Q: What does PBE give for Ni3CuAl4 in R-3m (remark: doubtful: it includes the strain energy of another functional's geometry)?
A: The formation energy from the elements is -0.54 eV per atom.

Task: estimate the PBEsol result for the (11-20) facet of Hg2PBr in R3m (8.6 Å thick layer).
Answer: mean nearest-neighbour (NN) spacing 2.475 Å, slab thickness d between the centres of the outermost atoms 7.290 Å and closest atom–atom distance 2.374 Å

Task: estimate the PBEsol result for the (100) facet of rutile tungsten dioxide (5.0 Å thick layer).
Answer: electronic DOS in a window of about ±0.2 eV centered on the Fermi energy 0.518 states/eV per atom

Q: What does r2SCAN+rVV10 give for GeIn2Te4 in R-3m?
A: The volume per atom is 30.2 Å^3/atom.

Task: estimate the r²SCAN result for the (010) facet of YScIn2N4 in Cm (8.3 Å thick layer).
Answer: electron affinity (EA) 3.65 eV

Q: What does r²SCAN give for TiWO5 in Pmn21?
A: The formation energy from the elements is -2.65 eV per atom.

Task: estimate the PBEsol result for V_Nb[0] in ordered Ta0.5Nb0.5N in Imm2 (36-atom supercell).
Answer: average outward displacement of the defect's nearest neighbors 0.100 Å and max. displacement of host atoms 0.108 Å

Task: estimate the PBEsol result for the (101) surface of collapsed tetragonal CaFe2As2 in I4/mmm (7.3 Å film) (remark: doubtful).
Answer: mean nearest-neighbour (NN) spacing 2.395 Å, slab thickness d between the centres of the outermost atoms 6.458 Å and closest atom–atom distance 2.225 Å

Task: estimate the MS2 result for the (100) facet of gallium bismuthide in P4/nmm (9.3 Å thick layer).
Answer: electronic DOS in a window of about ±0.2 eV centered on the Fermi energy 0.410 states/eV per atom

Task: estimate the r2SCAN+SOC result for the (101) facet of PtPb4 in P4/nbm (6.7 Å thick layer) (remark: doubtful).
Answer: electronic DOS in a window of about ±0.2 eV centered on the Fermi energy 0.347 states/eV per atom

Task: estimate the PBEsol result for P_C in 3C-silicon carbide in F-43m (site fraction 1/27).
Answer: cell parameter a 4.389 Å, mean dopant-site bond length (CN = 4) 2.146 Å and atomic volume change ΔΩ/Ω_0 2.043 %

Task: estimate the LDA result for Au_Pd (8-fold site) in CaPd5 in P6/mmm (site fraction 1/30) (remark: doubtful: it includes the strain energy of another functional's geometry).
Answer: energy of substitution -0.12 eV

Q: What does PBEsol give for a thin film exposing the (100) face of Pd2Au3 (approx. thickness: 8 Å, orientation: {211} (parent cubic basis), substitution: Ag for outermost Pd)?
A: The electronic DOS in a window of about ±0.2 eV centered on the Fermi energy is 0.373 states/eV per atom.

Q: What does r²SCAN give for a neutral Se vacancy in Pb2SSe in R-3m (52-atom cell, from the pure elements) (remark: doubtful: it includes the strain energy of another functional's geometry)?
A: The defect formation enthalpy ΔH_f is 2.35 eV.

Task: estimate the PW91 result for tungstenite (tungsten disulfide) in P63/mmc (remark: doubtful: it includes the strain energy of another functional's geometry).
Answer: formation energy from the elements -0.84 eV per atom
Experiment gives it a formation enthalpy of -259.4 kJ/mol, or -0.8962 eV/atom (C7, 298.15 K).

Q: What does PBE give for Sb_Pb in PbGeO4 in Cmmm (site fraction 1/4)?
A: The cell parameter a is 6.706 Å, the lattice constant b is 6.796 Å, the lattice parameter c is 3.178 Å, the mean dopant-site bond length (CN = 6) is 2.045 Å and the atomic volume change ΔΩ/Ω_0 is -0.802 %.

Task: estimate the LDA result for antifluorite rubidium oxide in Fm-3m.
Answer: computed energy gap 1.44 eV

Q: What does PBEsol give for the (100) facet of Co2NiSi6 in Immm (3.8 Å thick layer) (remark: doubtful: it includes the strain energy of another functional's geometry)?
A: The surface energy σ is 1.91 J/m².

Q: What does PBEsol give for Se_N in willemite-II silicon nitride (site fraction 1/16) (remark: doubtful)?
A: The net spin magnetisation per cell is 0.124 μ_B and the maximum spin magnetic moment on a single atom is 0.005 μ_B.

Q: What does HSE06@PBE give for ordered Sb2S0.5Se1.5Te in Cm?
A: The computed energy gap is 0.70 eV.

Task: estimate the PBE result for the (11-20) facet of ordered Sn0.25Si0.25Ge0.5 in R3m (4.2-Å-thick slab passivated with hydrogen).
Answer: slab thickness between the outermost non-H nuclei 2.173 Å and closest contact distance among atoms other than hydrogen 2.411 Å

Task: estimate the rev-vdW-DF2 result for a 2D slab of In2GaSeS3 in P3m1 (2L) (remark: doubtful).
Answer: work function Φ 4.66 eV

Task: estimate the PBE+D4 result for the (10-10) facet of cadmoselite (cadmium selenide) (11.2 Å thick layer).
Answer: electron affinity (EA) 4.55 eV
Measurements on CdSe (hexagonal, P63mc) find an electron affinity of 4.95 eV.

Q: What does PBEsol give for the (001) facet of AgPdMn2As2 in P-4m2 (13.0 Å thick layer) (remark: not the ground state)?
A: The work function Φ is 4.15 eV.

Q: What does PET-OMat-S (machine-learned potential) give for ordered FeSe0.125S0.125Te0.75 in Amm2?
A: The volume per atom is 22.1 Å^3/atom.

Task: estimate the r2SCAN0 result for the (11-20) facet of ordered In0.5Ga0.5As in P3m1 (8.3 Å thick layer).
Answer: VBM depth below vacuum 6.04 eV

Q: What does PBEsol give for vanadium on the Sn site in SnSi2Ge3 in Cm (site fraction 1/5)?
A: The cell parameter a is 6.997 Å, the lattice constant b is 12.12 Å, the lattice parameter c is 3.928 Å, the mean dopant-site bond length (CN = 4) is 2.456 Å and the atomic volume change ΔΩ/Ω_0 is -2.048 %.

Q: What does HSE06@PBE give for the (100) facet of Ga2AlNP2 in Imm2 (3.6 Å thick layer)?
A: The electron affinity (EA) is 3.75 eV.

Q: What does PBEsol give for the (11-20) facet of LiNiOS in P3m1 (4.5 Å thick layer)?
A: The mean nearest-neighbour (NN) spacing is 1.960 Å, the slab thickness d between the centres of the outermost atoms is 3.283 Å and the closest atom–atom distance is 1.821 Å.

Q: What does PBE+D3(BJ) give for ZrPtP2F2 in Pm?
A: The volume per atom is 18.0 Å^3/atom.

Q: What does PBE give for the (110) facet of molybdenum tetraboride in Immm (7.6 Å thick layer)?
A: The electronic DOS in a window of about ±0.2 eV centered on the Fermi energy is 0.269 states/eV per atom.

Task: estimate the PBE result for the (0001) facet of TaGeSi in P3212 (6.7 Å thick layer).
Answer: mean nearest-neighbour (NN) spacing 2.634 Å, slab thickness d between the centres of the outermost atoms 4.835 Å and closest atom–atom distance 2.547 Å